First-principles data

When In2GaN3 (space group P-3m1) (+2.25% biaxial strain in the (10-10) plane) is calculated with GFN1-xTB (tight binding) (remark: without LO-TO splitting), the highest Γ-point phonon frequency is 335 cm^-1.

When HfWO4 (space group Cmmm) (on the lattice of HfVO4) is calculated with DFT (PBEsol), the density of states within about 0.2 eV of the Fermi energy is 0.681 states/eV per atom.